1. tetragonal CaCu9Cd2 (space group P4/mbm, No. 127): r2SCAN width of the hyperbolic range of photon energy 0.00 eV, chroma C* 7, lightness L* 85, redness a* 6, yellowness b* 5, least plasma energy over polarisations 5.14 eV